compound & symmetry & theory & result \\
\hline
Sr₂ScIn₃O₈ & Cm, #8 & PBEsol & shear modulus (Hill average) 66.29 GPa; Young's modulus (Hill average) 172.3 GPa; highest zone-centre vibration of the computed cell 626.3 cm⁻¹; energy of mixing from SrSc2O4 and SrIn2O4 in the Cmcm structure 10.09 meV/atom; Poisson's ratio (Hill average) 0.299; longitudinal speed of sound in a polycrystal 6.074 km/s \\
Y₂CuIn & Fm3̄m, #225 & PET-OMAD-S (machine-learned potential) & shear modulus (Hill average) 25.77 GPa; Young's modulus (Hill average) 68.16 GPa; elastic constant C11 86.94 GPa; elastic constant C12 52.51 GPa; elastic constant C44 33.77 GPa; Poisson's ratio (Hill average) 0.323 \\
CsPbSe3 & P-1 & PET-MAD-S 1.6+D3(BJ) (machine-learned potential) & shear modulus (Hill average) 7.44 GPa; Young's modulus (Hill average) 19.16 GPa; Poisson's ratio (Hill average) 0.288; longitudinal speed of sound in a polycrystal 2.197 km/s; transverse speed of sound in a polycrystal 1.198 km/s; elastic Debye temperature 119.4 K \\
MgAg₂SnS₄ & P4̄2m, #111 & PET-OMAD-S (machine-learned potential) & shear modulus (Hill average) 18.24 GPa; Young's modulus (Hill average) 49.51 GPa; elastic constant C11 72.04 GPa; elastic constant C12 50.28 GPa; elastic constant C13 50.29 GPa; elastic constant C33 72.88 GPa \\
Sc₄MoAl₃ & I4/mmm, #139 & PET-OMat-S (machine-learned potential) & shear modulus (Hill average) 41.26 GPa; Young's modulus (Hill average) 106.0 GPa; elastic constant C11 159.4 GPa; elastic constant C12 14.93 GPa; elastic constant C13 72.31 GPa; elastic constant C33 102.0 GPa \\
AgGaZn₅ & P4/mmm, #123 & MACE-MPA-0 (machine-learned potential) & shear modulus (Hill average) 15.30 GPa; Young's modulus (Hill average) 42.26 GPa; elastic constant C11 72.55 GPa; elastic constant C12 49.88 GPa; elastic constant C13 50.54 GPa; elastic constant C33 87.48 GPa \\
Ga₃Al₂N₂As₃ & R3m, #160 & SevenNet-l3i5 (machine-learned potential) & shear modulus (Hill average) 24.90 GPa; Young's modulus (Hill average) 67.67 GPa; elastic constant C11 115.3 GPa; elastic constant C12 70.57 GPa; elastic constant C13 49.59 GPa; elastic constant C33 149.7 GPa \\
Mg₇ZnGe₄ & P4̄3m, #215 & PET-OMAD-S (machine-learned potential) & shear modulus (Hill average) 32.33 GPa; Young's modulus (Hill average) 80.40 GPa; highest zone-centre vibration of the computed cell 305.9 cm⁻¹; Poisson's ratio (Hill average) 0.244; longitudinal speed of sound in a polycrystal 5.231 km/s; transverse speed of sound in a polycrystal 3.046 km/s \\